First-principles data

compound	space group	case	theory	remark	result
monoclinic HfO2	P21/c	interstitial C, charge +4, C1 symmetry, local vibrational mode: the 2nd highest of 4	r²SCAN	its lab check passed, but had no case like this; the structure may be metastable in r2SCAN	isotope shift of the harmonic wavenumber (¹³C in place of ¹²C at the defect's C) -30.8 cm-1; isotope shift of the harmonic wavenumber (¹⁸O in place of ¹⁶O at an O 1.39 Å from the defect's C) -5.9 cm-1
Ge4Se3S	P-1	F on Se's site, an ordered alloy, on the 2i site with 3 Ge neighbours at a mean 2.57 Å	r²SCAN+rVV10	-	distance from the F atom to its nearest neighbour, Ge (charge +1) 1.85 Å; displacement of the F atom from the lattice site (charge +1) 0.60 Å; distance from the F atom to its nearest neighbour, Ge (charge -1) 1.84 Å; displacement of the F atom from the lattice site (charge -1) 1.03 Å
Nb in place of one Al atom 2.2 Å below the Al/Ir-terminated IrAl(110) surface	-	-	rev-vdW-DF2	this method missed its lab check on pure metals	substitution energy (Nb taken from solid Nb, Al returned to solid Al) 0.95 eV; segregation energy (from the like site 4.4 Å deep, negative if this site is favored) -0.65 eV
gas-phase dissociative ionization e⁻ + In(NMe2)2 → In(NMe2)⁺ + NMe2 + 2 e⁻	-	-	ωB97M-V//ωB97X-D3(BJ)	not checked against measurements	thermochemical threshold energy at 0 K 7.44 eV
OH-terminated amorphous Al₂O₃ (7.2 OH nm⁻²)	-	reaction Ru(tmm)(CO)3 → Ru(tmm)(CO)2* + CO (Ru(tmm)(CO)3 = tricarbonyl(trimethylenemethane)ruthenium) at a full inhibitor layer of (dimethylamino)trimethylsilane (bound by SiMe3(NMe2) + H* → SiC3H9* + C2H7N; 2.7 per nm²), less one molecule per cell,, 1.11 nm² slab cell, gas phase at 10 Pa	transition-state theory on ωB97M-V//r²SCAN+rVV10	not checked against measurements; one patch of a glass that a learned potential made; the slab has a lower form; with estimated vibrations	Arrhenius activation energy of the reaction from the adsorbed state (250 °C) 1.48 eV; log10 of the rate constant of the reaction from the adsorbed state in s⁻¹ (250 °C) -1.2; log10 of the reverse rate constant in s⁻¹ (250 °C) 10.8; log10 of the reaction probability per collision (250 °C) -11.7
gas-phase dissociation 1,2,4,5-C6H2F4⁺ → C6HF4 (SMILES Fc1[c]c(F)c(F)cc1F) + H⁺	-	parent molecule: 1,2,4,5-tetrafluorobenzene	ωB97M-V//ωB97X-D3(BJ)	not checked against measurements	dissociation energy at 0 K 9.40 eV
reaction Ru(chd)(CO)3* → Ru(cyclo[CH2CHCHCHCHCH])(CO)3* + H* on Ru(10-11)	-	chd: 1,3-cyclohexadiene	rev-vdW-DF2	-	C-H distance in the transition state (breaking bond) 1.50 Å; magnitude of the transition state's imaginary frequency (rigid slab) 870 cm-1; net Bader charge on the adsorbate in the transition state -1.29 e; zero-point correction to the forward barrier -0.15 eV
O vacancy near the amorphous ZrO₂/amorphous Al₂O₃ interface	-	interface 2, depth 2.0 Å into a-Al₂O₃, CN(Al) = 3, CN(Zr) = 1	r²SCAN	one site in one model; a metastable level in HSE06; includes a wider rearrangement of the stack; not converged with the cell's size; a lower structure may be missing; the same calculation in HSE06 missed its lab check	transition level above valence band of amorphous ZrO2 (+2/+1) 3.81 eV
stack of La-doped HfO2/SiO2 on Si(001)	-	interface 1, the upper (001) face of Si against SiO2	HSE	one small model of the interface; this method missed its lab check	valence band offset (VBM of Si less that of amorphous SiO2) 3.92 eV; conduction band offset (CBM of amorphous SiO2 less that of Si) 2.42 eV
surface decomposition of SiCl₃F* to SiCl₂F* + Cl* on the Si termination of NiSi₂(111)	-	-	optB88-vdW//rev-vdW-DF2	not checked against measurements	reaction energy (each species adsorbed separately) -0.93 eV
dried amorphous SiO₂ substrate with exposed, strained silicon sites and 1.4 × 10¹⁴ free OH groups per cm²	-	F atom (in C5HF6O2; bonded to C; one of 6 alike) of reacted hexafluoroacetylacetone (enol) (split into C5HF6O2 (on Si) and H (on O)), adsorbate coverage of 0.69 per nm²	r²SCAN on r²SCAN+rVV10 geometries	one small patch, and a learned potential made the glass; the surface is metastable, as it has a lower form; other products may be lower	Bader charge of F (ground state) -0.66 e; Bader charge of F (with the core hole, counting its charge) 0.07 e; adsorbate's gain of Bader electrons with the core hole (which overstates the charge transfer) 0.05; range of the initial-state F 1s shifts over the like atoms (highest less lowest) 0.47 eV
amorphous Si₃₆O₇₅H₆ cell representing SiO₂ with one OH per six silicon atoms	-	reaction Si-O + H2 → Si-H + H-O of one molecule with one Si-O bond, for one 1.64 Å Si–O bond chosen for its low-energy transition state, attacked Si coordinated by 4 O, leaving O by 2 Si, Si–O–Si angle 120°	rev-vdW-DF2 on r²SCAN+rVV10 geometries	the same calculation in r2SCAN+rVV10 missed its lab check on reaction energies; the glass is a bond-switching model	reaction energy (from the free gas and the empty glass, negative if favourable) 0.74 eV
single Ir adatom on bare C54-TiSi2(001)	-	surface reaction allowed	GGA-PBEsol	the same calculation in r2SCAN+rVV10 missed its lab check; may include a change of the surface itself; it reacts with the surface, and a lower structure may well be missing; the thin slab distorts; the surface is metastable, as it has a lower form	binding energy against the free atom (positive if bound) 9.27 eV
gas-phase reaction Li(OiPr) → Li(OH) + propene	-	-	ωB97M-V//PBE0-D3(BJ)	not checked against measurements	reaction enthalpy at 298 K 62.7 kJ/mol; Gibbs energy of reaction at 298 K and 1 bar 17 kJ/mol; Gibbs energy of reaction at 500 K and 1 bar -16 kJ/mol; Gibbs energy of reaction at 700 K and 1 bar -48 kJ/mol
reaction Co(iPr-dad)2(g) + 2 SiH3CH3(g) → CoSi2(s) + 8/3 CH3CCH(g) + 2 CH3CN(g) + 2 C2H4(g) + 2 HCN(g) + 26/3 H2(g)	-	iPr-dad: 1,4-diisopropyl-1,4-diazabutadiene	RPBE//rev-vdW-DF2	this method missed its lab check, putting depositions too far uphill	electronic reaction energy 9.95 eV; reaction free energy with each gas at 1 bar (200 °C) -1.90 eV; reaction free energy with each gas at 1 bar (300 °C) -3.97 eV; reaction free energy with each gas at 1 bar (400 °C) -6.04 eV
CaTiO₃-based perovskite alloy with 1 Sc on the Ti sublattice and 1 F on the O sublattice per 8 formula units	-	zero-stress geometry in P1, lowest-energy atomic arrangement found, axes chosen so that apc ≤ bpc ≤ cpc	LDA	not checked against measurements; functionals disagree on how polar it is; includes local shifts around the defects	mean polar displacement of Ti along a 0.018 Å; mean polar displacement of Ti along b 0.007 Å; mean polar displacement of Ti along c 0.000 Å
CH₃N(CH₂)CHCHN(CH₃)CH₃* dissociation to CH₃N(CH₂)CHCHN(CH₂)CH₃* + H* on Ni-terminated δ-Ni₂Si(100) (cell axes ordered b < a < c)	-	-	harmonic transition-state theory on RPBE//rev-vdW-DF2	-	log10 of the forward rate constant in s⁻¹ (200 °C) 5.7; log10 of the forward rate constant in s⁻¹ (300 °C) 6.9; log10 of the forward rate constant in s⁻¹ (400 °C) 7.8; log10 of the backward rate constant in s⁻¹ (300 °C, per site at unit coverages) 8.4
amorphous SiO2 between Ru(0001) electrodes with 1.1 more O per nm²	-	O atom (bonded to 1 Si at 1.58 Å and 1 Ru at 2.00 Å with an angle of 119°; 2.0 Å into the amorphous SiO2 from the electrode's outer plane) in a stack	LAK ΔSCF on r²SCAN geometries	atoms' shifts narrowly missed their lab check; one small model of the interface; the oxide's binding energies are probably too high	core-level O 1s binding energy (from the Fermi level, calibrated to one measured line) 530.11 eV
pristine W(110)	-	Cl atom (in Cl3MoO; bonded to Mo, and to 3 W of the surface) of the adsorbed product of the step MoOCl4 → MoOCl3* + Cl*, adsorbate coverage of 0.88 per nm²	r²SCAN+rVV10	not fully relaxed in its magnetic state; the product may have lower forms	bond length Cl-Mo 2.56 Å; shortest bond length Cl-W (to the surface) 2.53 Å; longest bond length Cl-W (to the surface) 2.89 Å; height above the adsorbate-free surface's top heavy atom 2.1 Å
N in place of one Al atom in the top plane of the Al-terminated RuAl(100) surface	-	N relaxes off the site	RPBE on rescaled rev-vdW-DF2 geometries	the same calculation in rev-vdW-DF2 missed its lab check on pure metals	substitution energy (N taken from gaseous NH3 minus 3/2 H2, Al returned to solid Al) 3.11 eV; segregation energy (from the like site 5.8 Å deep, negative if this site is favored) -1.85 eV
Si–Fe pair (neutral atoms, isolated)	-	pair energy minus the sum of the isolated-atom energies, lowest state found	scalar-relativistic CCSD(T)	not checked against measurements	interaction energy (0.5 Å apart) 738.4 eV; interaction energy (0.6 Å apart) 428.6 eV; interaction energy (0.7 Å apart) 261.5 eV; interaction energy (0.8 Å apart) 156.6 eV; interaction energy (0.9 Å apart) 92.80 eV; interaction energy (1 Å apart) 55.78 eV
aqueous [ReO4]⁻	-	tetrahedral, singlet	B3LYP-D4/C-PCM with no outer waters	-	bond length from Re to oxo 1.738 Å
Ge dangling bond (backed by three Ge) with added F near the interface of nitrided GeO2 on Ge(001)	-	0.9 Å from interface 1 on the Ge side	r²SCAN	one site in one model; the site was built around H, so may be tight; a lower structure may be missing; not checked against measurements	passivation reaction energy (negative if exothermic) exchanging atoms with F2 molecules (Fermi level at mid-gap of Ge) -3.25 eV; passivation reaction energy (negative if exothermic) from HF, releasing 1/2 H2 (Fermi level at mid-gap of Ge) -0.43 eV
the gas-phase reaction AlEtCl2 → AlHCl2 + C2H4	-	-	r²SCAN-D4//PBE0-D3(BJ)	not checked against measurements	reaction enthalpy at 298 K 136.7 kJ/mol